Simulation summary

When ordered In0.5Ga0.5As0.75Sb0.25 (#156) (ε_[1-100] = +1.6%, uniaxial) is calculated with DFT-PBEsol, the lowest zone-center optical phonon frequency (negative if imaginary) is 27.74 cm^-1.
When SrPbBr4 (#123) is calculated with r2SCAN+rVV10 (remark: doubtful), the harmonic mean of the directional hole effective masses is 0.959 m₀.
When orthorhombic silicon disulfide (ε_[100] = -3%, uniaxial) is calculated with r2SCAN+D3(BJ), the lowest zone-center optical phonon frequency (negative if imaginary) is 88.67 cm^-1.
When InGeTe2 (#166) is calculated with DFT-r2SCAN, the lowest zone-center optical phonon frequency (negative if imaginary) is 40.88 cm^-1.
When ZrCu2Ga (#225) is calculated with SCAN+rVV10, the E_f is -0.39 eV/atom.
We ran DFT-r2SCAN on AlGa3N3As (Cm) and found that its average distance from the Al site to its 4 nearest neighbors is 2.024 angstrom.
We ran DFT-PBEsol on Ca6TiO8 (#225) and found that its lowest zone-center optical phonon frequency (negative if imaginary) is 126.7 cm^-1, its average high-frequency dielectric constant is 3.892, its directionally averaged lattice thermal conductivity κ_L at 300 K is 7.505 W/(m·K), its average κ_L at 300 K (isotopically pure) is 7.566 W/(m·K), its isotropically averaged refractive index n(λ → ∞) is 1.973 and its n_e − n_o is 0.000.
When ordered FrCs0.5Rb0.5PtH2 (#38) is calculated with r2SCAN+SOC, the conduction-band effective mass is 0.46 m₀.